compound; space group; method; remark; result
MgMoF5; P2_1/c, no. 14; r2SCAN+U; -; "effective density of states in the valence band at 300 K 1e+21 cm⁻³; energy separation to the next valence band of the same spin 0.00 eV; separation of the valence-band edges of the two spin channels 2.90 eV"
Ti4W2C3S3; C2/c, no. 15; r2SCAN; -; "electronic density of states N(EF) with SO coupling 0.34 per eV per atom; atomisation energy per atom including spin-orbit effects 6.45 eV atom⁻¹"
ScSe; P63/mmc; r2SCAN; -; "mean net atomic charge of Sc from Bader analysis 1.56 e; mean net atomic charge of Se from Bader analysis -1.56 e"
KTbIn2Cl6; R3, no. 146; r2SCAN+rVV10; 4f levels left out; "E_hull 57 meV/atom; density 3.46 g cm⁻³"
Cs3Ac3USe8; R-3m; r2SCAN+rVV10; -; theoretical band gap 0.9 eV
Ba12SrAu7; R-3, no. 148; r2SCAN; -; "nearest-neighbour Ba–Au distance 3.23 Å; nearest-neighbour Sr–Au distance 3.30 Å"
Pd4Cu2B; C2/m, no. 12; r2SCAN; -; "electric field gradient Vzz at Cu -1.84 ×10²¹ V/m²; copper electric field gradient (EFG) asymmetry parameter 0.13; Cu NQCC (absolute value) 9.79 MHz; highest nuclear quadrupole resonance frequency of copper 4.91 MHz; electric field gradient Vzz at B -0.30 ×10²¹ V/m²; boron electric field gradient (EFG) asymmetry parameter 0.01"
K2AgNpO6; I4/mmm, no. 139; r2SCAN; Its Ag is formally divalent, but has no moment here. Opposed spins weren't tried, and may lie lower and have a far wider gap, so this state and its values may be false; energy separation ΔE to the next valence band 0.51 eV
PdAu6Al; Amm2, no. 38; r2SCAN; -; compression modulus 152 GPa
Ra2ScWO6; R-3m, no. 166; r2SCAN+U; -; "electron occupation of the 3d subshell per scandium atom 1.3; occupied Sc 3d band centre relative to the VBM -4.63 eV; electron occupation of the 5d subshell per tungsten atom 3.3; occupied W 5d band centre relative to the VBM -5.24 eV; electron occupation of the 2p subshell per oxygen atom 5.1; occupied O 2p band centre relative to the VBM -4.11 eV"
Mg2AlB6; Pbam, no. 55; r2SCAN; -; "Al 3p PDOS at EF (states/eV/Al atom) 0.062; B 2p PDOS at EF (states/eV/B atom) 0.16"
YZr2Fe; Immm, no. 71; r2SCAN; -; magnetic moment 0.0 μB per atom
Pb2MgTeO6; Fm-3m; r2SCAN; -; "C11 223 GPa; C12 93.0 GPa; C44 76.7 GPa"
Mn3Fe2Sn(PO4)6; P1, no. 1; r2SCAN+U shifted to the HSE06 gap; -; "long-wavelength index of refraction 1.89; high-frequency dielectric constant 3.57; RI at 589 nm 2.09; long-wavelength birefringence 0.069; birefringence (λ = 589 nm) 0.141; optical absorption edge at 1 μm⁻¹ (direct transitions only) 1.95 eV"
BiP3O9; P2_1/c, no. 14; r2SCAN shifted to the HSE06 gap; -; "real part of the refractive index at 589 nm with the electric field 11° off the a axis 1.73; refractive index for 589 nm light polarised parallel to the b-axis 1.75; n(589 nm) at 14° from c 1.75"
ZnIn4Ga5; C2, no. 5; r2SCAN; -; Fermi-level density of states 0.42 per eV per atom